AuO₂ (gold oxide), thin (001)-oriented layer, film thickness ~7 Å by DFT-r2SCAN -> workfunction 6.62 eV
orthorhombic GaAlPAs in Pmm2, Zn_Al, 25% Zn doping by DFT-r2SCAN -> a-axis length 3.918 Å, b 3.931 Å, cell parameter along the c axis 5.570 Å, mean dopant–neighbour distance over the 4 closest atoms 2.392 Å, relative variation of the volume per atom -0.491 %